First-principles data

| Compound | Symmetry | System | Theory | Remark | Mean radial shift ⟨Δr⟩ of the defect's first neighbours (negative if inward) [Å] | Maximum atomic displacement in the host lattice [Å] |
|---|---|---|---|---|---|---|
| trigonal LaRh2P2 | #154 | neutral Rh on the P site, cell size N_atoms = 30 | DFT-r2SCAN | - | 0.230 | 0.537 |
| orthorhombic Sr2BeP2 | #36 | neutral P on the Be site, cell size N_atoms = 30 | DFT-r2SCAN | - | 0.215 | 0.401 |
| Na3GaF6 | R-3 | neutral Na vacancy (site 1 of 2), 30-atom cell | DFT-r2SCAN | - | 0.131 | 1.263 |
| tetragonal Ni8Ge | #139 | neutral Ni vacancy defect (next to 1 Ge and 11 Ni), cell size N_atoms = 27 | DFT-r2SCAN | - | -0.024 | 0.056 |
| monoclinic K2PbZrSe4 | #10 | neutral K on the Zr site, cell size N_atoms = 32 | DFT-r2SCAN | - | 0.411 | 0.456 |
| orthorhombic B3N2P | #21 | neutral N vacancy defect (site 3 of 3), cell size N_atoms = 24 | DFT-r2SCAN | - | 0.046 | 0.329 |
| Ag12CuIn3 | P4/mmm | neutral Ag vacancy (site 2 of 5), 32-atom cell | DFT-r2SCAN | - | -0.025 | 0.042 |
| Y4GeSnSe2 | I-4m2 | neutral Se-on-Ge antisite, 32-atom cell | DFT-r2SCAN | - | 0.077 | 0.087 |
| tetragonal BaMgAg | #129 | neutral Ag vacancy defect, cell size N_atoms = 24 | DFT-r2SCAN | - | 0.013 | 0.093 |
| monoclinic CdMg4ZnO6 | #8 | neutral O vacancy defect (next to 1 Cd and 3 Mg), cell size N_atoms = 36 | DFT-r2SCAN | - | -0.050 | 0.494 |
| hexagonal Ni3In2Bi | #187 | neutral Ni on the Bi site, cell size N_atoms = 36 | DFT-r2SCAN | - | -0.036 | 0.314 |
| orthorhombic In4Al3As7 | #44 | neutral Al on the As site (next to 1 Al and 3 In), cell size N_atoms = 28 | DFT-r2SCAN | - | 0.050 | 0.179 |
| rhombohedral MgCd6Se6Te | #160 | neutral Cd vacancy defect (site 3 of 6), cell size N_atoms = 42 | DFT-r2SCAN | - | -0.154 | 0.222 |
| tetragonal Y2Co3ZnGe4 | #115 | neutral Zn on the Y site, cell size N_atoms = 30 | DFT-r2SCAN | - | 0.003 | 0.129 |
| orthorhombic FeCoAl12 | #38 | neutral Al vacancy defect (next to 9 Al and 2 Co), cell size N_atoms = 28 | DFT-r2SCAN | - | -0.048 | 0.225 |
| monoclinic ordered Sn0.25Ge0.75 | #5 | neutral Ge vacancy defect (site 5 of 5), cell size N_atoms = 36 | DFT-r2SCAN | - | -0.417 | 1.131 |
| tetragonal W2Ru5Ir | #139 | neutral Ru on the W site, cell size N_atoms = 32 | DFT-r2SCAN | - | -0.021 | 0.025 |
| Cu7In | Fm-3m | neutral In vacancy, 32-atom cell | DFT-r2SCAN | - | -0.104 | 0.104 |
| cubic ZrV4W | #216 | neutral vanadium on the Zr site, cell size N_atoms = 24 | DFT-r2SCAN | - | -0.054 | 0.061 |
| cubic Mg3ZrIr4 | #229 | neutral Zr vacancy defect, cell size N_atoms = 32 | DFT-r2SCAN | - | -0.056 | 0.056 |
| orthorhombic Sr3Pt4Zn4 | #71 | neutral Zn on the Pt site (3-fold site), cell size N_atoms = 33 | DFT-r2SCAN | - | 0.000 | 0.099 |
| tetragonal Zr2NiAl8 | #123 | neutral Al vacancy defect (site 3 of 3), cell size N_atoms = 44 | DFT-r2SCAN | - | -0.042 | 0.258 |
| tetragonal SrMg2H6 | #123 | neutral Mg vacancy defect, cell size N_atoms = 72 | DFT-r2SCAN | - | 0.034 | 0.398 |
| trigonal Mg3Ir2ZnSi2 | #156 | neutral Ir vacancy defect (site 2 of 2), cell size N_atoms = 32 | DFT-r2SCAN | - | 0.072 | 0.092 |
| Pt4GeSi | P4/mmm | neutral Pt-on-Ge antisite, 24-atom cell | DFT-r2SCAN | - | 0.072 | 0.252 |
| rhombohedral Sc2GeTe | #166 | neutral Sc vacancy defect, cell size N_atoms = 28 | DFT-r2SCAN | - | -0.038 | 0.079 |
| Ba3Mg2Zn | P4/mmm | neutral Ba-on-Mg antisite, 24-atom cell | DFT-r2SCAN | - | 0.081 | 0.169 |
| monoclinic Sr3In8Sn3 | #12 | neutral Sn vacancy defect (10-fold site), cell size N_atoms = 28 | DFT-PBEsol | - | -0.170 | 0.704 |
| trigonal Ti5NbCN5 | #156 | neutral N on the C site, cell size N_atoms = 48 | DFT-r2SCAN | doubtful: the cells may differ in a second way, such as a distortion that only some of them made, so their differences needn't come from the stated change | 0.006 | 0.111 |
| Mg4Zn4S7Se | P3m1 | neutral Zn vacancy (site 3 of 4), 48-atom cell | DFT-r2SCAN | - | 0.124 | 0.179 |
| hexagonal Mg4Zn3 | #191 | neutral Zn vacancy defect, cell size N_atoms = 42 | DFT-r2SCAN | - | -0.051 | 0.051 |
| rhombohedral PtPdAgB | #160 | neutral B vacancy defect, cell size N_atoms = 28 | DFT-r2SCAN | - | -0.039 | 0.132 |